DFT results

formula & space group & system & functional & surface energy [J/m²] \\
\hline
half-Heusler TiPtGe & F-43m & (110) surface, 4.2 Å film & GGA-PBEsol & 1.99 \\